Calculated properties

Task: estimate the r2SCAN+rVV10 result for OsBaCl6 (#2).
Answer: enthalpy of formation -1.5 eV atom⁻¹

Task: estimate the r2SCAN+rVV10 result for ScCsF4 (#127).
Answer: enthalpy of formation -3.9 eV atom⁻¹